{"formula": "ordered AlP₀.₅As₀.₅", "sg": "#164", "xc": "PET-OMat-S (machine-learned potential)", "lowest q = 0 optical phonon frequency ν_opt (minus sign if imaginary) [cm^-1]": 32.61}